Computed values

DFT-PBEsol gives MgO₃Sn (Pnma) (on the lattice of CdSnO3) a mean distance to the nearest neighbour of 2.103 Å and a mean distance from the Mg site to its 8 nearest neighbours of 2.479 Å.
DFT-PBEsol predicts that Ir₃Mn (P4/mmm) (+2.25% biaxial strain in the (110) plane, other dimensions held) (remark: not the ground state) has a mean distance to the nearest neighbour of 2.666 Å, a shortest distance from Mn to its first shell of neighbours of 2.666 Å and a longest distance from Mn to its first shell of neighbours of 2.726 Å.
DFT-r2SCAN predicts that Ag₂Ga₂Sc (I4/mmm) (on the lattice of YAg2Ga2) has a mean distance to the nearest neighbour of 2.639 Å and a mean distance from the Sc site to its 16 nearest neighbours of 3.335 Å.
DFT-HSE06 predicts that F₃InV (Pm-3m) (-3% biaxial strain in the (111) plane, other dimensions held) has a mean distance to the nearest neighbour of 2.227 Å, a shortest distance from F to its first shell of neighbours of 2.062 Å and a longest distance from F to its first shell of neighbours of 2.062 Å.
DFT-r2SCAN predicts that AsC₂Zr₃ (P6₃/mmc) (on the lattice of Ti3C2As) has a mean distance to the nearest neighbour of 2.237 Å and a mean distance from the Zr site to its first shell of neighbours of 2.197 Å.
DFT-r2SCAN gives alpha′-Ag₃In (Pm-3m) (+3.6% shear strain between [110] and [001]) a mean distance to the nearest neighbour of 2.924 Å, a shortest distance from Ag to its first shell of neighbours of 2.924 Å and a longest distance from Ag to its first shell of neighbours of 2.999 Å.
DFT-r2SCAN gives B₂Co₂La (I4/mmm) (-3% biaxial strain in the (001) plane, other dimensions held) a mean distance to the nearest neighbour of 2.152 Å, a shortest distance from La to its first shell of neighbours of 2.985 Å and a longest distance from La to its first shell of neighbours of 3.473 Å.
DFT-r2SCAN predicts that Al₈AsP₇ (F-43m) (on the lattice of Ga8P7As) has a mean distance to the nearest neighbour of 2.366 Å and a mean distance from the Al site to its 4 nearest neighbours of 2.372 Å.